DFT results

When Fe2Rh3Pt2 (C2/m) is calculated with r²SCAN (remark: not the ground state), the E_f is -0.18 eV/atom. When U2NiZnSn2 (P-6m2, no. 187) (ε_biax = +2% in the (0001) plane) is calculated with PBEsol, the magnetization M is 0.87 μB/atom. When CaCrBr6 (R-3, no. 148) is calculated with r²SCAN, the density ρ is 4.121 g/cm^3, the mean nearest-neighbour (NN) spacing is 2.549 Å, the unit-cell parameter c is 17.81 Å and the mean first-shell distance at the Br site is 2.497 Å. We ran r²SCAN on Zn3PbTe4 (P-43m, no. 215) and found that its calculated bandgap is 0.21 eV. We ran LDA on cobalt thiogallate (P-3m1, no. 164) and found that its density of states within about 0.2 eV of the Fermi energy is 0.255 states/eV per atom, its spin polarization near EF is 97.16 % and its maximum local spin moment is 0.842 μB. When PtNiCuAl (Pmmm, no. 47) is calculated with r²SCAN, the a is 3.513 Å, the b is 3.760 Å, the unit-cell parameter c is 3.808 Å, the density ρ is 11.37 g/cm^3 and the mean nearest-neighbour (NN) spacing is 2.573 Å. When PbGa2Se2Te2 (Cccm, no. 66) is calculated with PBEsol (remark: doubtful), the mean electronic dielectric constant ε∞ is 12.79 and the isotropically averaged refractive index n(λ → ∞) is 3.577. We ran TM on TiTaWCo (F-43m, no. 216) and found that its calculated bandgap is 0.00 eV. When ordered InAl0.5Ga0.5Se3 (P1, no. 1) (under uniaxial strain of +1.5% in the [001] direction) is calculated with r²SCAN, the atomic volume is 27.7 Å³/atom. We ran MACE-MPA-0 (machine-learned potential) on ordered Cd0.8Hg0.2O (I4/m, no. 87) and found that its bulk modulus K is 119 GPa. We ran PBEsol on Ag2ZnSnSTe3 (Cm, no. 8) (ε_biax = +2% in the (001) plane) and found that its E_strained − E_unstrained is 3.003 meV/atom and its avg. in-plane stress (+ = tension) is 0.842 GPa. When B2 FeRh (Pm-3m) is calculated with LDA, the magnetization M is 2.00 μB/atom. As measured, it has a saturation moment per atom of 1.85 μB (CsCl-type, polycrystal, 52.0 at.% Rh; high-temperature ferromagnetic phase, extrapolated to 0 K, magnetization). We ran HLE17 on silver indium diselenide (P4_2/m, no. 84) (under uniaxial strain of +1% in the [100] direction) and found that its conduction-band effective mass is 0.56 m0. We ran PET-OMat-S (machine-learned potential) on AgCu2Ga5 (Cm, no. 8) and found that its atomic volume is 16.4 Å³/atom. When tungsten(VI) oxytetrabromide (I4, no. 79) (ε_biax = -1.5% in the (001) plane) is calculated with GLLB-SC, the hole effective mass (harmonic mean over directions) is 0.801 m0. We ran PET-OMat-S (machine-learned potential) on MnFe3Co2Pd4 (Pmm2) and found that its atomic volume is 12.6 Å³/atom. When HfNb2P (Cmcm, no. 63) (pressurized to 20 GPa) is calculated with r²SCAN, the longest center-to-vertex distance in the Hf coordination polyhedron is 3.392 Å and the ΔV/V is -8.761 %. We ran MEAM (force field) on Mn4Ni5 (I4/mmm, no. 139) (remark: not the ground state) and found that its atomic volume is 11.6 Å³/atom. When ordered MnSi0.5Ge0.5 (P2_1, no. 4) (ε_biax = +0.8% in the (001) plane) is calculated with PBEsol, the density of states within about 0.2 eV of the Fermi energy is 0.698 states/eV per atom, the spin polarization near EF is -41.53 %, the maximum local spin moment is 1.109 μB, the E_strained − E_unstrained is 2.021 meV/atom and the avg. in-plane stress (+ = tension) is 3.347 GPa. When FeSi-type PtAl (under uniaxial strain of +0.5% in the [110] direction) is calculated with HSE06, the density of states within about 0.2 eV of the Fermi energy is 0.155 states/eV per atom, the E_strained − E_unstrained is 0.241 meV/atom and the uniaxial tensile stress (negative in compression) is 1.101 GPa. We ran PBE+U on BaFeNO5 (Cm, no. 8) and found that its calculated gap between occupied and unoccupied bands at the sampled k-points (may overestimate the band gap, reported as 0 below 0.1 eV) is 0.88 eV. When C6H6BFO2 (P2_1/c, no. 14) (ε_biax = +2% in the (010) plane) is calculated with r²SCAN+D3(BJ), the calculated minimum direct energy gap is 4.102 eV. We ran MACE-MPA-0 (machine-learned potential) on NaICl2 (P6_3/mmc, no. 194) and found that its E_f is -1.14 eV/atom. We ran rev-vdW-DF2 on ordered HgSe0.75S0.25 (Pm, no. 6) (remark: doubtful: the cells may differ in a second way, such as a distortion that only some of them made, so their differences needn't come from the stated change) and found that its reflectance at 589 nm is 40.10 %.